DFT results

DFT-HSE06 predicts that titanium at an interstitial site in monoclinic hafnium(IV) oxide (q = -1, S = 1/2, approximately C1 symmetry) has a total net spin on hafnium atoms of 0.32 electrons, a total net spin on oxygen atoms of 0.21 electrons and a total net spin on titanium atoms of 0.47 electrons.